{"compound": "decomposition of surface-bound CH3CH to CH3C* and H* on Ru/Si-terminated CsCl-type RuSi (110)", "method": "harmonic transition-state theory on optB88-vdW//rev-vdW-DF2", "remark": "the same calculation in rev-vdW-DF2 missed its lab check on barriers", "log10 of the rate constant of the forward reaction in s⁻¹ at 200 °C": 11.7, "log10 of the rate constant of the forward reaction in s⁻¹ at 300 °C": 12.0, "log10 of the rate constant of the forward reaction in s⁻¹ at 400 °C": 12.2, "log₁₀(k_−1/s⁻¹), reverse step, per site with θ = 1 for each reacting adsorbate, T = 300 °C": 9.4}